Simulation summary

Calculations on monoclinic MgZnPbSnTe₄ (P2/m, monoclinic) with PET-OMAD-S (machine-learned potential) yield an elastic Debye temperature of 190.9 K. With r2SCAN meta-GGA, we obtain for monoclinic YLuTa₂O₈ (C2, monoclinic) a calculated widest gap near the Fermi level of 4.571 eV and a calculated gap between filled and empty levels of 4.571 eV. Calculations on In-site Tl in orthorhombic Sr₃In₂P₄ (Pnnm, orthorhombic) (25% Tl) with HSE06 hybrid DFT yield a calculated widest gap near the Fermi level of 1.086 eV and a calculated gap between filled and empty levels of 1.086 eV. Calculations on Te-site Sb (site 3 of 3) in a sheet of HfZr₂Se₃Te₃ (1 in 9) with r2SCAN meta-GGA (remark: doubtful) yield a work function of 5.33 eV. With PET-OMat-S (machine-learned potential), we obtain for tetragonal Mn₄RhCo₃ (I4/mmm, tetragonal) a formation energy of -0.08 eV/atom. Calculations on S-site Sb (site 1 of 4) in triclinic SnMoS₂Se₂ (P1, triclinic) (1 in 12) with PET-OMat-S (machine-learned potential) (remark: doubtful: it includes the strain energy of another functional's geometry) yield a substitution energy of 0.11 eV. With r2SCAN+D4, we obtain for the (10-10) surface of Cd2HgO3 (R-3m) (3.9 Å film) a density of states within about 0.2 eV of the Fermi level of 0.331 states/eV per atom. With HSE06 hybrid DFT, we obtain for rhombohedral BaAuZnIn (R3m, rhombohedral) a density of states within about 0.4 eV of the Fermi level of 0.568 states/eV per atom. With vdW-DF2, we obtain for the (010) surface of Cd3HgS3Se (Cm) (4.2 Å film) a calculated smallest direct gap of 1.807 eV. Calculations on a neutral Ga vacancy (site 1 of 2) in Ga2AlN3 (C2221) (48-atom cell) with OFR2 yield a net spin moment of the cell of 3 μB and a largest spin moment on one atom of 0.473 μB. With r2SCAN+SOC, we obtain for a neutral Sb vacancy (site 2 of 2) in monoclinic In₃NPSb (Cm, monoclinic) (36-atom cell) a density of states within about 0.4 eV of the Fermi level of 0.137 states/eV per atom. With r2SCAN+rVV10, we obtain for the (110) face of tetragonal Hf₃MnIr₂ (P4/mmm, tetragonal) (6.9 Å film) a magnetic moment of 0.42 μB/atom.